## BaGa2Sb2 (Pnma), (011) surface, ending in Sb over Ga
r2SCAN+rVV10 results
theoretical surface electronic gap: 0.24 eV

## ordered Hf<sub>0.5</sub>Zr<sub>0.5</sub>O<sub>2</sub> (#7), La<sub>Zr</sub>–Mg<sub>Hf</sub> complex, an ordered alloy
PBE0 results
remark: the host may rearrange around La_Zr–Mg_Hf(-1)
E(-1/-3) - E<sub>VBM</sub>: 2.04 eV

## L12 Mn3Rh (Pm-3m), (111) surface, ending in Mn3Rh over Mn3Rh
r²SCAN results
E<sub>vac</sub> − E<sub>F</sub>: 4.6 eV

## Tm<sub>3</sub>B<sub>5</sub>O<sub>12</sub> (#53), C<sub>O</sub>, site 4g at 0.25 0.34 0.25, in the growth that favours it most
r2SCAN with HSE06 band edges results
remark: further charges may be stable
E<sub>form</sub> (E<sub>F</sub> at midgap): 4.38 eV

## Ta3Ge (I-4), (100) surface, ending in Ta over Ta and TaGe
r²SCAN results
E<sub>vac</sub> − E<sub>F</sub>: 3.8 eV

## Ca3ZrSi2O9 (P21/c), O vacancy, site 4e at 0.34 0.61 0.02
r2SCAN with HSE06 band edges results
full width at half maximum of the emission band at 300 K for hole capture at charge +1: 0.72 eV

## β-silver metavanadate (#8), v<sub>O</sub>, site 2a at 0.43 0 0.85
r2SCAN with HSE06 band edges results
E(+2/+1) - E<sub>VBM</sub>: 1.45 eV
E<sub>CBM</sub> - E(+2/+1): 1.40 eV
E(+1/-1) - E<sub>VBM</sub>: 2.27 eV
E<sub>CBM</sub> - E(+1/-1): 0.58 eV

## rubidium tungstate (#12), Sr<sub>Rb</sub>, site 4i at 0.34 0 0.26
r2SCAN with HSE06 band edges results
unpaired electron number in the q = +1 state: 0.00
unpaired electron number in the q = 0 state: 1
unpaired electron number in the q = -1 state: 0.00